Computed values

InMg$_2$CuS$_4$ (space group I-42m), substitutional Eu impurity at the In site
functional: r2SCAN with HSE06 band edges
zero phonon line (hole capture at charge -1): 1.58 eV
relaxation energy (hole capture at charge -1): 0.15 eV
emission peak if radiative (hole capture at charge -1): 1.43 eV
emission width at 300 K (hole capture at charge -1): 0.21 eV

C$_{22}$H$_{34}$Cu$_2$I$_2$O$_4$S$_4$ (space group C2/m), H vacancy, crystallographic position 8j, x/a = 0.19, y/b = 0.2, z/c = 0.02
functional: r2SCAN+rVV10 with HSE06 band edges
zero phonon line (hole capture at charge -1): 3.24 eV
relaxation energy (hole capture at charge -1): 0.86 eV
mean phonon energy (hole capture at charge -1): 116 meV
lower bound on the Huang Rhys factor (hole capture at charge -1): 7.4
classical barrier to nonradiative capture (hole capture at charge -1): 1.65 eV
emission peak if radiative (hole capture at charge -1): 2.38 eV

β-GaNaO$_2$, substitutional Mn impurity at the Ga site
functional: r2SCAN with HSE06 band edges
zero phonon line (hole capture at charge 0): 2.35 eV
relaxation energy (hole capture at charge 0): 1.15 eV
mean phonon energy (hole capture at charge 0): 67 meV
lower bound on the Huang Rhys factor (hole capture at charge 0): 17.1
classical barrier to nonradiative capture (hole capture at charge 0): 0.32 eV
emission peak if radiative (hole capture at charge 0): 1.20 eV

YSbSe$_3$ (space group P2$_1$/m), interstitial Sb
functional: r2SCAN+rVV10 with HSE06 band edges
remark: further charges may be stable
zero phonon line (electron capture at charge +1): 0.68 eV
relaxation energy (electron capture at charge +1): 0.61 eV